DFT results

With DFT (PBEsol), we obtain for ordered Hg0.75Zn0.25Te [No. 121] a shear modulus (Hill average) of 16.04 GPa, a Young's modulus (Hill average) of 42.91 GPa, an elastic constant C11 of 56.58 GPa, an elastic constant C12 of 37.61 GPa, an elastic constant C13 of 37.64 GPa and an elastic constant C33 of 56.45 GPa.
Calculations on HgAg2GeS3Te [No. 8] with hybrid DFT (HSE06) yield a theoretical widest gap near the Fermi level of 0.830 eV and a theoretical gap between filled and empty levels of 0.830 eV.
Calculations on ZrTa2Nb3 [P4/mmm] with DFT (r2SCAN) yield a density of states within about 0.2 eV of the Fermi level of 1.465 states/eV per atom.
With r2SCAN+D3(BJ)-ATM, we obtain for Zr4AsSe2S3 [No. 12] (remark: doubtful: it includes the strain energy of another functional's geometry) a formation energy of -1.7 eV per atom.